Computed values

r2SCAN-D4//PBE0-D3(BJ) run on gas-phase reaction In(iPr-fmd)3 + H2O → In(OH)(iPr-fmd)2 + HiPr-fmd, iPr-fmd: N,N'-diisopropylformamidinato (remark: not checked against measurements) finished: ΔH_298K for the reaction = 48.8 kJ/mol
DFT (r2SCAN) run on SrSn3 (R-3m) finished: unit-cell parameter a referred to hexagonal axes = 6.914 Å, c (hexagonal axes) = 34.503 Å
DFT (r2SCAN) run on amorphous InGaZnO4 quenched at 3 K/ps, Zn atom (bonded to 4 O; 3.23 Å from the defect) at interstitial H (charge -1; as H on metal; nearest metals Zn at 1.7 Å, Zn at 1.9 Å, In at 2.2 Å, Ga at 2.7 Å and Ga at 3.1 Å) (remark: not checked against measurements; a learned potential made the glass; usually not the lowest form at this charge; includes a lasting rearrangement of the glass; without the cell's charged background, about 0.2 eV higher per unit of positive charge; with the core hole its sign may differ) finished: initial-state Zn 1s binding energy relative to the average for zinc in the defect-free film = -0.54 eV, Zn 1s binding energy shift in the initial-state approximation, relative to the same atom without the defect = 0.09 eV
r2SCAN+rVV10 run on isolated Cu atom adsorbed on Ru(0001) covered by two pseudomorphic Pt overlayers (remark: the added element's arrangement is assumed) finished: closest Pt separation at the energetically most favourable adsorption site = 2.48 Å, height h at the preferred adsorption site, above the top atom of the clean surface = 1.91 Å, Bader charge at the most stable site = 0.41 e, Hirshfeld spin moment (absolute value) of the adsorbed atom at its global-minimum adsorption site = 0.00 μB, ΔE(hcp − fcc) = 0.048 eV
HSE06 on r2SCAN+rVV10 geometries run on multilayer WSe2 with 8 layers in the AbA-BcB-CaC-AbA-BcB-CaC-AbA-BcB configuration, sites lettered from the bottom, anions in capitals (remark: not checked against measurements) finished: layer 6 character of the valence-band maximum (bottom layer = 1) = 31 %, layer 7 character of the valence-band maximum (bottom layer = 1) = 41 %, layer 8 character of the valence-band maximum (bottom layer = 1) = 14 %, conduction band edge at a fraction 0.56 of the path from Γ to K with respect to the vacuum level above the slab = -3.840 eV, projected weight of the lowest-energy conduction band state on layer 1 from the bottom = 21 %, projected weight of the lowest-energy conduction band state on layer 2 from the bottom = 36 %
HSE06 ΔSCF on r2SCAN+rVV10 geometries run on silicon (100) surface (2×1) whose dimers each carry one hydrogen atom and one OH group, with all the groups on the same side of the row, C atom (in C5H2F6O2; bonded to 2 C and O) of reacted hexafluoroacetylacetone (enol) (inserted into a surface Si-Si bond), coverage 0.85 per nm² (remark: not checked against measurements; other products may be lower; less sure, as electrons probably drifted into a level that the hole pulls down) finished: C 1s core-electron binding energy (CEBE) shift relative to C attached to O and 2 C in hexafluoroacetylacetone vapor, with heavy neighbors 1.23, 1.43 and 1.54 Å away = -3.31 eV
transition-state theory on rev-vdW-DF2//r2SCAN+rVV10 run on methylated amorphous SiO2 with 2.8 × 10¹⁴ Si-CH3/cm² and 1.4 × 10¹⁴ OH/cm² (SiOCH model), reaction O-H* + TiBr4 → O-TiBr3* + HBr at a full inhibitor layer of (dimethylamino)trimethylsilane (bound by SiMe3(NMe2) + H* → SiC3H9* + C2H7N; 0.7 per nm²), 1.45 nm² cell, gas at 10 Pa (remark: not checked against measurements; one patch of a glass that a learned potential made; the slab may have a lower form; with estimated vibrations) finished: activation energy for reaction out of the adsorbed state from the Arrhenius equation at 400 °C = 0.91 eV, log10 of the first-order rate constant for reaction of the adsorbed species, in s⁻¹, at 400 °C = 6.3, common logarithm of the rate coefficient for the reverse process (per second) at 400 °C = 8.5, Arrhenius desorption energy E_des of the gaseous product, T = 400 °C = 0.25 eV, log10 k in s⁻¹ for the product desorption step at 400 °C = 11.8, log10 of the reactive sticking coefficient at 400 °C = -8.1
transition-state theory on rev-vdW-DF2//r2SCAN+rVV10 (no better than guessing on published processes) run on bare Ru(0001) vs. a-HfO2 (6.7 OH/nm²), initial uptake of HfI4 after the inhibitor acetylacetone (enol) (100 Pa; a full layer wherever it stays), precursor at 10 Pa (remark: this method missed its lab check on sticking probabilities; first steps on ideal surfaces, not a film's selectivity; one patch of a glass that a learned potential made; this approach missed its lab check on selectivity; uptake on HfO2 is rough; uptake on Ru(0001) is rough) finished: decadic logarithm of the uptake rate ratio r(Ru(0001))/r(HfO2) at 150 °C = 13.3, decadic logarithm of the uptake rate ratio r(Ru(0001))/r(HfO2) at 250 °C = 11.7
DFT (LDA) run on rutile-type TiO2 with 1 Ge substituted for Ti per 8 formula units, (110) film at -2% biaxial strain, space group C2/m, the ideal rutile cell's axes a ≤ b (remark: the same calculation in r2SCAN+rVV10 missed its lab check; for one orientation of the dopants; r2SCAN+rVV10 missed a lab check of how strain shifts anatase's soft mode; undoped rutile TiO2 comes out much too soft) finished: polar soft-mode frequency ωSM along a = 79 cm^-1, soft-mode frequency along the b axis = 79 cm^-1, frequency of the soft mode polarized along c = 233 cm^-1, fraction of the a-axis ionic permittivity due to the soft mode = 0.12, ratio of the soft-mode dielectric strength to the ionic permittivity along b = 0.12, relative contribution of the soft mode to the lattice dielectric constant along c = 0.21
CCSD(T)//ωB97X-D3(BJ) run on the gas-phase oxidative addition RhCl(CO)2 + H2O → RhH(OH)Cl(CO)2 (remark: the same calculation in ωB97M-V missed its lab check on transition metals' reaction enthalpies) finished: 298 K reaction enthalpy = 32.1 kJ/mol
r2SCAN+rVV10//rev-vdW-DF2 run on the reaction Mo((CH3)3CN)2(N(CH3)2)2* + O* → Mo((CH3)3CN)2(CH3NCH2)(N(CH3)2)* + OH* on Mo(110) (remark: this method puts whole depositions too far uphill) finished: energy change of the surface reaction, each species adsorbed on its own = 0.21 eV
binary-encounter-Bethe (BEB) theory on Hartree-Fock orbitals with an ωB97M-V threshold run on gaseous BiPh, name: phenylbismuth (remark: not checked against measurements) finished: maximum total electron-impact ionization cross section = 17.4 Å², electron kinetic energy at the ionisation cross-section peak (E_peak) = 65 eV
HSE06 on r2SCAN geometries run on amorphous InGaZnO_x (In/Ga/Zn molar ratio 4/2/3), O atom (bonded to 3 In and 1 Ga; 2.77 Å from the defect) at interstitial H (charge -1; as H on metal; nearest metals Zn at 1.6 Å, In at 2.1 Å, In at 2.9 Å, In at 3.0 Å and In at 3.1 Å) (remark: such values missed their lab check; a learned potential made the glass; usually not the lowest form at this charge) finished: C_Q(¹⁷O) = 2.03 MHz
PBEsol ΔSCF on r2SCAN geometries run on monoclinic HfO2 (P21/c), Te on O's site, charge 0, on the O site with 3 Hf at 2.04 to 2.14 Å, atom: O with 3 Hf at 2.03 to 2.38 Å, 2.8 Å from the defect (remark: such values missed their lab check) finished: O 1s BE shift referenced to the same crystallographic site in the pristine host = -0.53 eV, O 1s BE shift referenced to the mean over O sites in the pristine host = -0.77 eV
B2GP-PLYP-D3(BJ)//ωB97X-D3(BJ) run on gaseous LiI, name: lithium iodide (remark: not checked against measurements) finished: vertical ionization energy = 8.37 eV, adiabatic ionization energy = 8.16 eV, VEA = 0.67 eV, EA (adiabatic) = 0.74 eV, E(neutral) − E(anion) at the anion's equilibrium geometry = 0.76 eV
r2SCAN+rVV10 run on HfO2 in the tetragonal P42/nmc structure with Mg replacing 3.12% of the cations, charge-balanced by vacancies on 1.56% of the O sites, clamped to the polar phase's (111) plane at -3% biaxial strain, in its own lowest orientation, one quasi-random Hf31MgO63 cell (remark: this method missed its lab check; the tetragonal cell is distorted, and is tetragonal only on average) finished: tr(ε^S)/3 (static, relative) = 18.5, static κ normal to the film at fixed strain, fourfold axis about 55° off the film normal = 15.1, smallest principal static relative permittivity, strain-clamped = 14.8, median principal value of the static relative permittivity tensor, constant strain = 17.7, largest principal static εr at constant strain = 23.1